Calculations on ordered AlAs0.8Sb0.2 in I-4, no. 82 ([001] axis strained by +2.25%, remaining dimensions unchanged) with DFT-PBEsol yield a calculated minimum direct band gap of 1.511 eV.

Calculations on ordered Cd0.6Hg0.4S0.6Te0.4 in I-4m2, no. 119 (+1.2% uniaxial deformation along [001]) with DFT-HSE06 yield a calculated minimum direct band gap of 0.682 eV, a total energy per atom referenced to zero strain of 0.318 meV atom⁻¹ and a σ_uniaxial (tensile > 0) of 0.322 GPa.

Calculations on C12H12N2Te2 in P-1, no. 2 with DD-RSH-CAM yield a calculated minimum direct band gap of 3.133 eV.

Calculations on ordered Hg0.5Mg0.5Se0.25Te0.75 in P3m1, no. 156 with DFT-r2SCAN (remark: doubtful: the gap is so narrow that the bands may be crossed or inverted) yield a calculated minimum direct band gap of 0.138 eV.